| formula | space group | theory | r2SCAN superconducting critical temperature from the anisotropic Eliashberg equations [K] |
|---|---|---|---|
| LuNd₃ | Pm-3m, No. 221 | anisotropic Eliashberg theory in r2SCAN | 4.0 |
| VNb₂C₂ | R-3m, No. 166 | anisotropic Eliashberg theory in r2SCAN | 0.4 |
| CoLaSi₃ | I4mm, No. 107 | anisotropic Eliashberg theory in r2SCAN | 0.6 |
| Ti₂HfN₂ | Immm, No. 71 | anisotropic Eliashberg theory in r2SCAN | 0.3 |